Simulation summary

Q: What does PET-OMat-S+D3(BJ) (machine-learned potential) give for YScIn2N4 (P2/m) (+2.4% biaxial strain in the (001) plane)?
A: The ΔE vs. the undeformed cell is 16.28 meV/atom and the mean biaxial stress (tension positive) is 8.242 GPa.

Task: estimate the MEAM (force field) result for Pt2Mo-type VNi2 (Immm) (-2.4% (001) biaxial strain, out-of-plane dimension fixed) (remark: doubtful: it relaxed to a cell whose proportions differ from the given one's by over 8%).
Answer: ΔE vs. the undeformed cell 21.81 meV/atom and mean biaxial stress (tension positive) -12.68 GPa